DFT results

Crystal & Symmetry & Case & Functional & Remark & Isotropic ¹⁷⁷Hf hyperfine coupling a [MHz] & Axial ¹⁷⁷Hf hyperfine coupling b (A∥ = a + 2b) [MHz] \\
\hline
monoclinic HfO2 & P21/c & Al on Hf's site next to interstitial Li, charge +1, spin 1/2, about C1 symmetry, nucleus: Hf with 7 O at 2.06 to 2.21 Å, 3.19 Å from the atom with the most spin & HSE06 hybrid DFT & the isotropic part lacks core polarization & -8.26 & -0.40 \\